reaction SiH3SiH2* → SiH3* + SiH2* on Si/Ti-terminated C54-TiSi2(131) (axes a < b < c) | optB88-vdW//rev-vdW-DF2 (remark: not checked against measurements; an adsorbate has partly split) | ΔE of reaction with adsorbates at infinite separation -0.76 eV
Ru(0001) (clean surface), reaction CHO2* → H* + CO2 at a full inhibitor layer of HCOOH (bound by HCOOH → CHO2* + ½ H2; 7.6 per nm²), surface cell area 1.57 nm² | RPBE//r2SCAN+rVV10 (remark: r2SCAN+rVV10 missed its lab check on layers' densities and losses) | reaction energy with products adsorbed 1.10 eV | E_rxn, separated final state -0.35 eV | product desorption energy -1.44 eV
the reaction AlH2* → AlH* + H* on W(110) | r2SCAN+rVV10//rev-vdW-DF2 (remark: this method puts whole depositions too far uphill) | ΔE of reaction with adsorbates at infinite separation -0.24 eV
Ru–ligand bond scission in Ru(CH3C(O)CC(CH3)O)* forming Ru* and CH3C(O)CC(CH3)O* on RuAl(100) with Al termination | optB88-vdW//rev-vdW-DF2 (remark: this method puts whole depositions too far uphill) | ΔE of reaction with adsorbates at infinite separation -0.44 eV
methyl-terminated amorphous SiO2 with residual OH (2.8 Si-CH3 and 1.4 OH per nm²), a model of SiOCH, reaction O-H* + Si(nPr)(OMe)3 → O-Si(nPr)(OMe)2* + MeOH (Si(nPr)(OMe)3 = trimethoxy(propyl)silane), surface cell area 1.45 nm² | ωB97M-V//r2SCAN+rVV10 with a CCSD(T) cluster correction (remark: not checked against measurements; one patch of a glass that a learned potential made; the slab may have a lower form) | reaction energy to the adsorbed products, relative to the separated reactants -1.12 eV | reaction energy from the separated reactants to the separated products -0.78 eV | product desorption energy 0.34 eV
Pt(CH2CHCH2)(CH2CCH2)(ads) → Pt(CH2CHCH2)(ads) + CH2CCH2(ads) on Pt(111) | rev-vdW-DF2 (remark: this method puts whole depositions too far uphill) | ΔE of reaction with adsorbates at infinite separation -0.05 eV
HCHO* → CH2* + O* on the Si-terminated (10-11) surface of hexagonal MoSi2 | optB88-vdW//rev-vdW-DF2 (remark: not checked against measurements) | ΔE of reaction with adsorbates at infinite separation -1.09 eV
Mo(110), with half a layer of O in threefold hollows (2×1), reaction BuSH → SBu* + H* (by S-H scission, on the surface's metal atoms; BuSH = butanethiol), 1.12 nm² cell | RPBE//r2SCAN+rVV10 (remark: not checked against measurements) | ΔE, separated reactants → adsorbed products, annealed surface -1.09 eV
reaction Mo((CH3)3CN)2(N(CH3)2)(NH)* → Mo((CH3)3CN)2(HN(CH3)2)N* on Mo/N-terminated β-Mo2N(001) | rev-vdW-DF2 (remark: this method puts whole depositions too far uphill; the program warned about an electronic state) | ΔE of reaction with adsorbates at infinite separation 1.33 eV
the reaction CH2C(N)CHO* + O* → CH2C(N)CO* + OH* on Cu(111) | RPBE//rev-vdW-DF2 (remark: not checked against measurements) | ΔE of reaction with adsorbates at infinite separation 0.30 eV
H-covered Si0.5Ge0.5(100)-(2×1) in which both atoms of every dimer carry one H each, reaction Ge-H* + PCl3 → Ge-Cl* + PHCl2, surface cell area 1.22 nm² | rev-vdW-DF2//r2SCAN+rVV10 (remark: not checked against measurements; one random arrangement of the alloy) | reaction energy to the adsorbed products, relative to the separated reactants -0.67 eV | reaction energy from the separated reactants to the separated products -0.39 eV | product desorption energy 0.28 eV
hydrogenated amorphous SiCN with 39 atomic percent hydrogen (simulated as Si36N22C28H54), reaction Si-C + H2S → Si-SH + H-C of one molecule with one Si-C bond, mean from a sample of 3 typical bonds | r2SCAN+rVV10 (remark: this method missed its lab check on reaction energies; the glass is a bond-switching model; many such bonds gave no path) | product-state energy with the free molecule plus empty glass as the zero of energy (negative = more stable) 1.34 eV
surface decomposition of SiCl3* to SiCl2* + Cl* on the Si termination of tetragonal-phase WSi2(112) | optB88-vdW//rev-vdW-DF2 (remark: not checked against measurements) | ΔE of reaction with adsorbates at infinite separation -0.33 eV
*IrO2 → *IrO + *O over Ir(211) | r2SCAN+rVV10//rev-vdW-DF2 (remark: this method puts whole depositions too far uphill) | ΔE of reaction with adsorbates at infinite separation -0.86 eV
clean TiN(100), reaction MoCl5 → MoCl4* + Cl* at a full inhibitor layer of methanethiol (bound by MeSH → CH3S* + ½ H2; 6.2 per nm²), less one molecule per cell,, surface cell area 1.78 nm² | optB88-vdW//r2SCAN+rVV10 (remark: not checked against measurements; other bonds change too) | reaction energy to the adsorbed products, relative to the separated reactants -2.13 eV
CH2CH* → CH2C* + H* on the Si-terminated NiSi2(111) surface | optB88-vdW//rev-vdW-DF2 (remark: not checked against measurements) | ΔE of reaction with adsorbates at infinite separation 0.59 eV
elementary step SiH2N(C(CH3)(NCH(CH3)2))(CH(CH3)2)* → SiHN(C(CH3)(NCH(CH3)2))(CH(CH3)2)* + H* over Co(0001) | r2SCAN+rVV10//rev-vdW-DF2 (remark: not checked against measurements; its magnetic state may differ from rev-vdW-DF2's) | ΔE of reaction with adsorbates at infinite separation -0.15 eV
Si(100)-(2×1):H with one H on each dimer atom, etch step (*Si)SiF3 + HCl(g) → *SiH + SiClF3(g) (HCl breaking the last Si-Si back bond; once the site has reacted with 2 HF), 1.18 nm² supercell | ωB97M-V//r2SCAN+rVV10 with a CCSD(T) cluster correction (remark: not checked against measurements; other bonds change too; the product probably lies well above its usual form) | reaction energy from the separated reactants to the separated products 0.01 eV
surface reaction CCHCHCHC_ads → CHCHCHC_ads + C_ads at the Si-terminated (110) surface of Mo3Si | r2SCAN+rVV10//rev-vdW-DF2 (remark: not checked against measurements) | ΔE of reaction with adsorbates at infinite separation 0.70 eV
*CH2CHCHCO → *CHCHCHCO + *H over Rh(211) | rev-vdW-DF2 (remark: not checked against measurements) | ΔE of reaction with adsorbates at infinite separation -0.11 eV
amorphous Al2O3 with 7.2 OH per 100 Å² of surface, reaction [C3H7O]* + MoO2Cl2 → Cl* + [C3H7O]MoO2Cl at a full inhibitor layer of isopropanol (bound by iPrOH + OH* → C3H7O* + H2O; 3.6 per nm²), surface cell area 1.11 nm² | optB88-vdW//r2SCAN+rVV10 (remark: not checked against measurements; one patch of a glass that a learned potential made; the slab has a lower form) | reaction energy from the separated reactants to the separated products 0.50 eV
amorphous HfO2 with 6.7 OH per 100 Å² of surface, reaction O-H* + HfCpCl3 → O-Hf(C5H5)Cl2* + HCl (HfCpCl3 = trichloro(cyclopentadienyl)hafnium) at a full inhibitor layer of (dimethylamino)trimethylsilane (bound by SiMe3(NMe2) + H* → SiC3H9* + C2H7N; 2.5 per nm²), surface cell area 1.19 nm² | HSE06-D3(BJ)//r2SCAN+rVV10 (remark: not checked against measurements; one patch of a glass that a learned potential made) | reaction energy from the separated reactants to the separated products -0.06 eV
reaction Ti(CH3CH(CH3)O)2* + H* → Ti(CH3CH(CH3)O)* + CH3CH(CH3)OH* on Al-terminated Al3Ti(110) | optB88-vdW//rev-vdW-DF2 (remark: this method puts whole depositions too far uphill) | ΔE of reaction with adsorbates at infinite separation 1.74 eV
Br-covered Nb(110) (3.3 Br atoms per nm² on the terrace), etch step *NbBr3 + *Br → NbBr4(g) (the Nb is an adatom, and takes Br from the terrace), 1.23 nm² supercell | RPBE//r2SCAN+rVV10 (remark: not checked against measurements; other bonds change too; the open-shell product is less sure) | energy of reaction with the products at infinite separation 3.30 eV | desorption energy (E_des) of the gas-phase product 3.00 eV | product desorption energy from the most stable adsorption geometry found 3.22 eV
hydroxylated m-ZrO2(-111) surface (4.5 bridging OH/nm²), reaction O-H* + Hf(MeCp)2Me(OMe) → O-Hf(MeCp)2Me* + MeOH (Hf(MeCp)2Me(OMe) = methoxo(methyl)bis(methylcyclopentadienyl)hafnium), surface cell area 1.33 nm² | ωB97M-V//r2SCAN+rVV10 (remark: not checked against measurements) | reaction energy to the adsorbed products, relative to the separated reactants -1.91 eV | reaction energy from the separated reactants to the separated products -1.05 eV | product desorption energy 0.87 eV
Ta(CH3CH(CH2)CH3)Cl4(ad) → Ta(CH3C(CH2)CH3)Cl4(ad) + H(ad) (Al3Ta(110) slab, Al termination) | r2SCAN+rVV10//rev-vdW-DF2 (remark: this method puts whole depositions too far uphill) | ΔE of reaction with adsorbates at infinite separation 0.78 eV
amorphous Si3N4 with 4.3 NH2 and 4.3 NH per nm², reaction N-H* + HfCpCl3 → N-HfCl3* + CpH (HfCpCl3 = trichloro(cyclopentadienyl)hafnium), 1.16 nm² cell | HSE06-D3(BJ)//r2SCAN+rVV10 (remark: not checked against measurements; its edge-sharing tetrahedra may be unusually reactive; one patch of a glass that a learned potential made; the slab has a lower form) | reaction energy to the adsorbed products, relative to the separated reactants -1.09 eV | reaction energy from the separated reactants to the separated products -0.54 eV | product desorption energy 0.55 eV
dissociation of Co(CH3N(CH2)CH2CH2N(CH3)CH3)Cl2* into CoCl2* and CH3N(CH2)CH2CH2N(CH3)CH3* on Al/Co-terminated CoAl(110) | RPBE//rev-vdW-DF2 (remark: this method puts whole depositions too far uphill) | ΔE of reaction with adsorbates at infinite separation 0.11 eV
elementary step CHCHCHCC* → CHCHCH* + C2* on Si-terminated PtSi(011) (b < a < c setting) | r2SCAN+rVV10//rev-vdW-DF2 (remark: not checked against measurements; the surface itself rearranges) | ΔE of reaction with adsorbates at infinite separation 0.97 eV
cleavage of adsorbed cyclo[CH(SiI3)CHCHCHCH] into adsorbed cyclopentadienyl and adsorbed SiI3 on the mixed Ni/Si-terminated NiSi(111) surface | rev-vdW-DF2 (remark: not checked against measurements) | ΔE of reaction with adsorbates at infinite separation -1.14 eV
the reaction SiClF2* → SiClF* + F* on Si-terminated NbSi2(10-12) | r2SCAN+rVV10//rev-vdW-DF2 (remark: not checked against measurements) | ΔE of reaction with adsorbates at infinite separation 0.19 eV
dissociation of adsorbed cyclo[C(CH2CH3)(SiCl3)CHCHCHCH] into adsorbed EtCp and SiCl3 on the Ni-terminated δ-Ni2Si(100) surface (lattice parameters b < a < c) | optB88-vdW//rev-vdW-DF2 (remark: not checked against measurements) | ΔE of reaction with adsorbates at infinite separation -1.16 eV